First-principles data

Calculations on OsSbSe (P2₁/c, monoclinic) with HSE06 hybrid DFT yield a computed energy band gap of 1.8 eV.